First-principles data

At the rev-vdW-DF2 level, GeSc₄Te₇ (P3̄m1) shows an average volume per atom of 29.2 Å3/atom.
At the DFT (PBEsol) level, Pt₂Si (P6̄2m) shows a DOS within ~0.2 eV of EF of 0.198 states/eV per atom.
According to PET-OMAD-S (machine-learned potential), CaHfTa2O8 (P2) (-2.4% uniaxial strain along [001]) has an average volume per atom of 12.1 Å3/atom.
According to PET-OMAD-S (machine-learned potential), Zr₃HfO₈ (Amm2) (+0.5% uniaxial deformation along [100]) has an average volume per atom of 11.0 Å3/atom.
According to DFT (PBE), 21R-SiC (R3m) (+3% uniaxial deformation along [11̄00]) has a harmonic average of the effective mass of holes over crystal directions of 0.575 m₀. When unstrained SiC (6H, P63mc) is measured, the hole mass is 1 m_e.
At the DFT (LDA) level, tetragonal SnSrO₃ (I4/mcm) (remark: doubtful: it includes the strain energy of another functional's geometry) shows a formation energy per atom of -2.57 eV atom⁻¹.
At the HSE06@PBE level, Al₂Hg₃S₆ (R3) shows a calculated minimum direct band gap of 2.038 eV.
At the PET-OMAD-S+D3(BJ) (machine-learned potential) level, GaSc2Al3N6 (Amm2) shows an isotropic shear modulus μ (Hill approximation) of 176.7 GPa, an E_VRH of 424.0 GPa, a ν_VRH of 0.200, an aggregate compressional wave velocity VP of 9.892 km/s, an isotropic aggregate VS of 6.059 km/s and a Debye temperature ΘD from the average sound velocity of 945.9 K.
According to PBE0@PBE, Zn₃CdSSe₃ (R3m) has a calculated Eg of 3.02 eV.
At the DFT (PBEsol) level, a nanosheet of Li₄OI₂ (+1.5% equibiaxial in-plane strain) shows an avg. NN distance rNN of 2.206 Å, an out-of-plane distance between the outermost atoms of 4.675 Å, a minimum distance from Li to its nearest neighbors of 1.840 Å and a largest Li–ligand distance in the first coordination shell of 2.037 Å.
According to PBE+D3(BJ), L12 InAg₃ (remark: doubtful) has a DOS within ~0.2 eV of EF of 0.300 states/eV per atom.
According to DFT (LDA), 3R-MoSe2 (R3m) (-2% biaxial strain in the (0001) plane) has a min. optical phonon freq. at Γ (imag. as negative) of 173.9 cm⁻¹.
At the GFN1-xTB (tight binding) level, Si7C3 (R3m) (-1.5% biaxial strain in the (0001) plane) shows a DOS within ~0.2 eV of EF of 0.156 states/eV per atom, a strain energy of 5.222 meV/atom and a ⟨σ∥⟩ (tension positive) of -3.551 GPa.
At the DFT (PBEsol) level, TlSr (Pm3̄m) (+2.4% (001) biaxial strain) shows a min. optical phonon freq. at Γ (imag. as negative) of 85.90 cm⁻¹.
At the SevenNet-0 (machine-learned potential) level, ScBiO₃ (R3m) shows a formation energy per atom of -2.39 eV atom⁻¹.
According to DFT (PBEsol), MgZnO2 (P3m1) (-0.75% uniaxial strain along [0001]) has a harmonic average of the effective mass of holes over crystal directions of 1.027 m₀, a strain energy of 0.258 meV/atom and a uniaxial tensile stress (negative in compression) of -0.794 GPa.